Calculated properties

Calculations on the neutral point defect H_i in Pd3 Rh1 Te6 (#146) (30-atom cell, from the pure elements) with HSE06 (remark: doubtful: it includes the strain energy of another functional's geometry) yield a defect formation energy of 0.63 eV.
With r2SCAN, we obtain for a neutral Ga-on-Al antisite in a sheet of GaAlS3 (20-atom cell, from the pure elements) a defect formation energy of 1.45 eV.
Calculations on the neutral point defect B_Ni in nickel monoboride (#15) (32-atom cell, B-rich) with PET-OMAD-S (machine-learned potential) yield a defect formation energy of 1.91 eV.
With PBEsol+D3(BJ), we obtain for the neutral point defect Se_Te in Cd2 Mg1 Se2 Te1 (#156) (24-atom cell, from the pure elements) (remark: doubtful: it includes the strain energy of another functional's geometry) a defect formation energy of -0.40 eV.
With HSE06, we obtain for the neutral point defect v_As in As1 C1 Nb1 Zr1 (#164) (32-atom cell, from the pure elements) (remark: doubtful: it includes the strain energy of another functional's geometry) a defect formation energy of 3.15 eV.
Calculations on a neutral N vacancy in Ti6CN (P-31c) (48-atom cell, from the pure elements) with PBEsol yield a defect formation energy of 4.52 eV.
With PBEsol, we obtain for a neutral Y vacancy in MgY2Pd3Al4 (P-4m2) (40-atom cell, from the pure elements) a defect formation energy of 3.71 eV.
With HSE06, we obtain for the neutral point defect v_Zn in Mn1 Se4 Sn1 Zn1 (#74) (28-atom cell, from the pure elements) (remark: doubtful: it includes the strain energy of another functional's geometry) a defect formation energy of 2.07 eV.
With r2SCAN, we obtain for a neutral V vacancy (site 5 of 7) in V13Cr3 (Amm2) (32-atom cell, Cr-rich) a defect formation energy of 3.12 eV.
With MACE-MPA-0 (machine-learned potential), we obtain for the neutral point defect v_Hf (site 2 of 2) in Hf3 Mg1 Pd12 (#123) (32-atom cell, from the pure elements) a defect formation energy of 4.50 eV.
Calculations on the neutral point defect H_i in Ge4 Si3 (#119) (28-atom cell, Si-rich) with PET-OMAD-S (machine-learned potential) yield a defect formation energy of 1.30 eV.
Calculations on a neutral P-on-In antisite (next to 3 As and 1 P) in In4Ga2PAs5 (C2) (36-atom cell, from the pure elements) with HSE06 (remark: doubtful: it includes the strain energy of another functional's geometry) yield a defect formation energy of 2.70 eV.
With r2SCAN, we obtain for the neutral point defect v_Ga in Al1 Ga1 Pt2 Sr2 (#15) (24-atom cell, from the pure elements) a defect formation energy of 1.44 eV.
Calculations on a neutral H interstitial in PtPd3 (I4/mmm) (32-atom cell, Pd-rich) with HSE06 (remark: doubtful: it includes the strain energy of another functional's geometry) yield a defect formation energy of -0.19 eV.
Calculations on the neutral point defect Al_Cu in Al1 Cu1 Ti1 (#187) (36-atom cell, from the pure elements) with PBEsol yield a defect formation energy of -0.42 eV.
With BLYP, we obtain for the neutral point defect B_i in Ru1 Zn2 Zr3 (#164) (36-atom cell, from the pure elements) (remark: doubtful: it includes the strain energy of another functional's geometry) a defect formation energy of 0.17 eV.